Simulation summary

r2SCAN meta-GGA predicts that a neutral P vacancy in Ti4C2SbP (P-6m2) (32-atom cell, from the pure elements) has a formation energy of 2.66 eV. r2SCAN meta-GGA predicts that a neutral Ga vacancy (site 3 of 3) in Sr2IrPt3Ga4 (P-4m2) (30-atom cell, from the pure elements) has a formation energy of 2.37 eV. HSE06 hybrid DFT gives a neutral Pt vacancy defect (next to 10 Pt and 2 Rh) in trigonal Rh2Pt7 (P-31m, #162) (27-atom supercell, Rh-rich conditions) (remark: doubtful: it includes the strain energy of another functional's geometry) a formation energy of 0.65 eV. r2SCAN meta-GGA gives neutral interstitial Se in monoclinic CdHg5Se2Te4 (Cm, #8) (36-site supercell, all Δμ = 0 relative to the elemental phases) (remark: doubtful: it includes the strain energy of another functional's geometry) a formation energy of 1.36 eV. PET-OMAD-S (machine-learned potential) predicts that a neutral Ca antisite on the Ir site in hexagonal Ca2TiIr3 (P63/mmc, #194) (36-site supercell, all Δμ = 0 relative to the elemental phases) has a formation energy of 2.83 eV. DFT (PBEsol) gives neutral interstitial Hg in orthorhombic CdHg4Zn3Te8 (Cmm2, #35) (32-site supercell, all Δμ = 0 relative to the elemental phases) (remark: doubtful) a formation energy of 1.20 eV. r2SCAN meta-GGA gives a neutral Ta vacancy defect (site 2 of 2) in orthorhombic TaPt (Pmma, #51) (24-atom supercell, Ta-rich conditions) a formation energy of 2.36 eV. MACE-MPA-0 (machine-learned potential) gives a neutral He interstitial in MnFe6Ga (P-6m2) (24-atom cell, from the pure elements) a formation energy of 0.77 eV. r2SCAN+rVV10 gives neutral Ar at an interstitial site in cubic Sc3ZnO (Pm-3m, #221) (40-site supercell, all Δμ = 0 relative to the elemental phases) a formation energy of 6.40 eV. r2SCAN+SOC predicts that neutral He at an interstitial site in monoclinic Ba3Au2Ge4 (C2/m, #12) (27-site supercell, all Δμ = 0 relative to the elemental phases) (remark: doubtful: it includes the strain energy of another functional's geometry) has a formation energy of 0.77 eV. r2SCAN meta-GGA predicts that a neutral Al vacancy defect (next to 4 Al, 2 Ir and 6 Pt) in tetragonal IrPt2Al3 (I4/mmm, #139) (24-site supercell, all Δμ = 0 relative to the elemental phases) has a formation energy of 1.63 eV. r2SCAN+D3(BJ) predicts that a neutral Pt vacancy defect (next to 8 Pt, 2 V and 2 Zr) in tetragonal ZrVPt6 (P4/mmm, #123) (32-site supercell, all Δμ = 0 relative to the elemental phases) has a formation energy of 2.25 eV. MACE-MPA-0 (machine-learned potential) gives a neutral Se-on-S antisite (site 3 of 3) in TaMoS3Se (P-3m1) (36-atom cell, from the pure elements) (remark: doubtful: it includes the strain energy of another functional's geometry) a formation energy of 0.43 eV. r2SCAN+rVV10 gives a neutral Ga interstitial in ScGa3Al2N6 (R3) (48-atom cell, from the pure elements) a formation energy of 7.66 eV. DFT (PBEsol) predicts that a neutral In vacancy defect in trigonal ScInAl2N4 (P3m1, #156) (32-site supercell, all Δμ = 0 relative to the elemental phases) has a formation energy of 6.05 eV. DFT-LDA gives a neutral As vacancy (site 3 of 4) in InAl5P2As4 (P1) (24-atom cell, from the pure elements) (remark: doubtful: it includes the strain energy of another functional's geometry) a formation energy of 3.58 eV. DFT-LDA gives neutral interstitial Be in tetragonal RbBe4As3 (P4/mmm, #123) (64-site supercell, all Δμ = 0 relative to the elemental phases) (remark: doubtful: it includes the strain energy of another functional's geometry) a formation energy of 2.84 eV. HSE06 hybrid DFT predicts that a neutral Sn vacancy defect in hexagonal YRh2Sn (P63/mmc, #194) (32-site supercell, all Δμ = 0 relative to the elemental phases) (remark: doubtful: it includes the strain energy of another functional's geometry) has a formation energy of 3.77 eV. r2SCAN meta-GGA gives a neutral Ti antisite on the Ta site in tetragonal TiTa2NbC4 (P4/mmm, #123) (32-site supercell, all Δμ = 0 relative to the elemental phases) a formation energy of -0.69 eV. DFT (PBEsol) gives a neutral As-on-P antisite in B2PAs (Cm) (under +1.2% of biaxial strain in the (10-10) plane ({211} on the underlying cubic axes), 36-atom cell, from the pure elements) a formation energy of 0.69 eV. rVV10 gives a neutral Zr-on-Hf antisite (site 2 of 4) in Hf4ZrS6Se4 (P3m1) (45-atom cell, from the pure elements) a formation energy of -0.04 eV. HSE06 hybrid DFT predicts that a neutral Rh vacancy defect (next to 2 Mo and 10 Rh) in cubic MoRh7 (Fm-3m, #225) (32-atom supercell, Mo-rich conditions) (remark: doubtful: it includes the strain energy of another functional's geometry) has a formation energy of 2.39 eV. r2SCAN meta-GGA gives a neutral Fe-on-Si antisite in LaMnFeSi2 (I-4m2) (25-atom cell, from the pure elements) a formation energy of 2.15 eV. r2SCAN meta-GGA gives neutral interstitial Na in MgZn2-type KNa2 (36-atom supercell, K-rich conditions) a formation energy of 0.61 eV. PET-OMat-S+D3(BJ) (machine-learned potential) gives neutral interstitial Cd in monoclinic Mg2CdZn3S6 (Cm, #8) (24-site supercell, all Δμ = 0 relative to the elemental phases) a formation energy of 3.01 eV. HSE06 hybrid DFT gives a neutral Y antisite on the Sc site in rhombohedral Y5Sc3As8 (R-3m, #166) (32-site supercell, all Δμ = 0 relative to the elemental phases) (remark: doubtful: it includes the strain energy of another functional's geometry) a formation energy of -0.46 eV. DFT-LDA predicts that a neutral Se-on-Te antisite in Hg2Zn2Se3Te (P-4m2) (32-atom cell, from the pure elements) (remark: doubtful: it includes the strain energy of another functional's geometry) has a formation energy of -0.09 eV. mBEEF gives a neutral Hf antisite on the Pd site in trigonal Hf2PdNi3Al2 (P3m1, #156) (32-site supercell, all Δμ = 0 relative to the elemental phases) (remark: doubtful: it includes the strain energy of another functional's geometry) a formation energy of 3.15 eV. DFT (PBEsol) predicts that a neutral Al-on-P antisite in InAl2NP2 (I-4m2) (30-atom cell, from the pure elements) has a formation energy of 3.32 eV. DFT (PBEsol) predicts that neutral interstitial Sb in monoclinic In3AlP3Sb (Pm, #6) (32-site supercell, all Δμ = 0 relative to the elemental phases) has a formation energy of 2.69 eV. MACE-MPA-0 (machine-learned potential) gives a neutral In vacancy defect (site 3 of 5) in monoclinic In5Ga2P3As4 (Cm, #8) (42-site supercell, all Δμ = 0 relative to the elemental phases) a formation energy of 2.90 eV. HSE06 hybrid DFT gives a neutral Rh vacancy defect (next to 9 Rh and 3 W) in hexagonal WRh5 (P-62m, #189) (36-atom supercell, W-rich conditions) (remark: doubtful: it includes the strain energy of another functional's geometry) a formation energy of 1.57 eV.